Task: estimate the r²SCAN result for a regular Si-N bond near the interface of nitrided SiO2 on Si(001) (0.0 Å into the amorphous SiO2 from interface 2, total charge 0, reaction: Si-N + H2 → Si-H + H-N) (remark: one path at one site in one model; not checked against measurements).
Answer: energy change from the isolated neutral site and gaseous H2 to the initial state 0.53 eV, saddle-point energy relative to the neutral site and H2 at infinite separation 2.23 eV and EFS relative to neutral site + H2(g) 1.12 eV